{"compound": "oxygen at the symmetric [1-10] tilt boundary Σ3 (112) of fcc copper", "system": "at interstitial sites, 1.6 atoms nm⁻² of solute", "method": "r2SCAN + Landauer transport", "remark": "this method missed its lab check on pure metals' clean boundaries; may not be converged", "specific resistance added to the clean boundary's [fΩ m²]": 0.245, "specific resistance [fΩ m²]": 0.350, "mean electron reflection probability [%]": 28.3, "Landauer conductance per area [×10¹⁵ S/m²]": 0.8082}
{"compound": "Cl at the [1-10]-tilt Σ3 (112) coherent twin boundary in body-centered cubic Mo", "system": "substitutional at Mo site, 8.22 solute atoms/nm²", "method": "LAK + Landauer transport", "remark": "the same calculation in r2SCAN missed its lab check on pure metals' clean boundaries; the solute changed the boundary's structure", "specific resistance added to the clean boundary's [fΩ m²]": 0.439, "specific resistance [fΩ m²]": 1.11, "mean electron reflection probability [%]": 56.0, "Landauer conductance per area [×10¹⁵ S/m²]": 0.5063}
{"compound": "Ag guest atoms at the symmetric (10-11)[1-210] tilt boundary of hcp Ru", "system": "substitutional at Ru site, 2.53 solute atoms/nm²", "method": "LAK + Landauer transport", "remark": "the same calculation in r2SCAN missed its lab check on pure metals' clean boundaries; may not be converged", "specific resistance added to the clean boundary's [fΩ m²]": 0.186, "specific resistance [fΩ m²]": 0.474, "mean electron reflection probability [%]": 43.5, "Landauer conductance per area [×10¹⁵ S/m²]": 0.9190}
{"compound": "Mg substituting for Al at the Σ5 (310)[001] symmetric tilt grain boundary in CsCl-type RuAl", "system": "3.55 solute atoms per nm²", "method": "PBEsol + Landauer transport", "remark": "the same calculation in r2SCAN missed its lab check on pure metals' clean boundaries; may not be converged", "specific resistance added to the clean boundary's [fΩ m²]": 0.060, "specific resistance [fΩ m²]": 2.30, "mean electron reflection probability [%]": 75.2, "Landauer conductance per area [×10¹⁵ S/m²]": 0.3262}
{"compound": "O-doped Σ5 (001) twist grain boundary of fcc Rh", "system": "substitutional at Rh site, 2.77 solute atoms/nm²", "method": "r2SCAN + Landauer transport", "remark": "this method missed its lab check on pure metals' clean boundaries; the solute changed the boundary's structure; may not be converged", "specific resistance added to the clean boundary's [fΩ m²]": 0.105, "specific resistance [fΩ m²]": 0.504, "mean electron reflection probability [%]": 54.5, "Landauer conductance per area [×10¹⁵ S/m²]": 1.083}
{"compound": "CsCl-type NiAl Σ3 (111)[1-10] symmetric tilt boundary with Cu replacing Al", "system": "solute coverage 1.76 atoms/nm²", "method": "LAK + Landauer transport", "remark": "the same calculation in r2SCAN missed its lab check on pure metals' clean boundaries; the solute hardly binds there; the solute's site lies off the boundary plane; may not be converged", "specific resistance added to the clean boundary's [fΩ m²]": 0.1, "specific resistance [fΩ m²]": 0.817, "mean electron reflection probability [%]": 46.8, "Landauer conductance per area [×10¹⁵ S/m²]": 0.5731}
{"compound": "S at the asymmetric 31° grain boundary (-5 -3 4)/(-3 2 1) in θ-CuAl2", "system": "lowest arrangement found, 3.63 solute atoms per nm²", "method": "LAK + Landauer transport", "remark": "the same calculation in r2SCAN missed its lab check on pure metals' clean boundaries; the solute changed the boundary's structure; a lower structure may exist", "specific resistance added to the clean boundary's [fΩ m²]": 0.554, "specific resistance [fΩ m²]": 1.59, "mean electron reflection probability (incident from the (-5 -3 4) grain) [%]": 60.2, "mean electron reflection probability (incident from the (-3 2 1) grain) [%]": 59.0, "Landauer conductance per area [×10¹⁵ S/m²]": 0.3753}